Compound	System	Method	Remark	Result
low-cristobalite SiO₂(101) carrying 4.9 single (Q³) SiOH groups per 100 Å²	reaction Si-O-H* + SiH3(NiPr2) → Si-O-SiH3* + HNiPr2 (next cycle's ligand exchange; following O-H* + SiCl4 → O-SiCl3* + HCl and then O-SiCl3* + H2O → O-SiCl2(OH)* + HCl and then O-SiCl2(OH)* + H2O → O-SiCl(OH)2* + HCl and then O-SiCl(OH)2* + H2O → O-Si(OH)3* + HCl; the grafted Si is bonded to one O of the surface), 1.63 nm² surface cell	r2SCAN+rVV10	the saddle covers only part of the step	saddle-point distance R(H···N) of the bond formed in the reaction 1.04 Å; saddle-point distance R(Si···O) of the bond formed in the reaction 2.43 Å; saddle-point distance R(H···O) of the bond formed in the reaction 1.04 Å; transition-state O-H bond length, shorter of the two bonds broken 1.50 Å; transition-state O-H bond length, longer of the two bonds broken 1.71 Å; TS bond length of the scissile Si-N bond 1.86 Å
bare TiN(100)	reaction NH3 → NH2* + H* (dissociative adsorption), 1.16 nm² cell	r2SCAN+rVV10	its electronic state is in doubt	d(H–N) at the TS (bond cleaved) 1.47 Å; minimum possible magnitude of the imaginary frequency at the saddle point 857 cm⁻¹
otherwise bare InN(101̄0)	reaction NH2* → NH* + H* (decomposition of an adsorbed fragment; the group's H moves to a surface N atom that is three or more bonds from its site, and its N atom bonds to a surface In atom that is two bonds from its site) at two bonded surface atoms (In-NH2 and N-H), surface cell area 1.61 nm²	r2SCAN+rVV10	the surface rearranged as it relaxed	TS distance between the H and N atoms that become bonded 1.32 Å; TS distance between the N and In atoms that become bonded 2.17 Å; d(N–H) at the TS (bond cleaved) 1.39 Å; minimum possible magnitude of the imaginary frequency at the saddle point 1586 cm⁻¹